Simulation summary

Ni₃Au₃Sn₂ (space group Pm), ε_biax = +1.6% in the (001) plane, all other strains zero
functional: PBEsol
density of states within about 0.2 eV of the Fermi level: 0.547 states/eV per atom
energy relative to the unstrained cell: 7.319 meV/atom
mean in-plane stress, positive in tension: 4.641 GPa

anti-CdI2-type Ta₂C
functional: WC
density of states within about 0.2 eV of the Fermi level: 0.240 states/eV per atom
mean Fermi velocity: 4.475 10⁵ m/s